Calculated properties

Formula, Space group, Case, Theory, Remark, Result
HfTiC2, Pmmn, -, DFT (PBE), -, average DOS within approximately ±0.2 eV of the Fermi level 0.147 states/eV per atom
Hf₄PtCd (100), "C2/m, #12", 5.6 Å slab, r2SCAN meta-GGA, -, average DOS within approximately ±0.2 eV of the Fermi level 1.916 states/eV per atom
HfSnSe2Te2, Pm, -, DFT-LDA, -, average DOS within approximately ±0.2 eV of the Fermi level 0.242 states/eV per atom
MnFe2Co2, C2/m, "(001) surface, 8.9 Å film", DFT (PBEsol), -, average DOS within approximately ±0.2 eV of the Fermi level 1.083 states/eV per atom; near-E_F spin polarization 2.39 %; maximum local spin moment 2.659 μB
BaSn (001), "Cmcm, #63", 9.5 Å slab, DFT (PBE), -, average DOS within approximately ±0.2 eV of the Fermi level 0.936 states/eV per atom
ZrTiSe₂Te₂, "Pm, #6", "two-dimensional structure, 3-layer-thick film", DFT-LDA, doubtful, average DOS within approximately ±0.2 eV of the Fermi level 0.290 states/eV per atom
PdNiGe (001), "P4/nmm, #129", 18.6 Å slab, DFT (PBE), -, average DOS within approximately ±0.2 eV of the Fermi level 0.172 states/eV per atom
LiCu₂Cd, "P6₃/mmc, #194", -, DFT (PBEsol), -, average DOS within approximately ±0.2 eV of the Fermi level 0.306 states/eV per atom